DFT results

When the elementary step CH₃OH* + * → CH₃* + OH* on Mo(110) is calculated with rev-vdW-DF2 (remark: a lower path, on which other bonds change too, may exist), the dTS(C-O), breaking bond is 2.00 angstrom, the absolute value of the transition-state imaginary frequency, frozen slab is 482 1/cm, the net adsorbate charge at the transition state from Bader analysis is -0.42 e and the ZPE difference between transition state and initial state is -0.17 eV.

We ran rev-vdW-DF2 on the reaction CO* → C* + O* on Rh(111) precovered with 6.0 CO per nm² (1.01 nm² cell) and found that its dTS(C-O), breaking bond is 1.92 angstrom, its absolute value of the transition-state imaginary frequency, frozen slab is 417 1/cm, its net adsorbate charge at the transition state from Bader analysis is -0.81 e and its ZPE difference between transition state and initial state is -0.07 eV.